DFT results

Task: estimate the HSE06 result for Fe_Li in lithium oxide (#225) (1/32 substitution).
Answer: theoretical HOMO-LUMO gap 2.551 eV, total spin moment ms of the cell 3 Bohr magnetons and maximum site-projected spin moment 2.529 Bohr magnetons

Task: estimate the HSE06 result for Cd_Al (6-fold site) in mullite-type Bi₂Al₄O₉ (1/8 substitution).
Answer: theoretical HOMO-LUMO gap 0.000 eV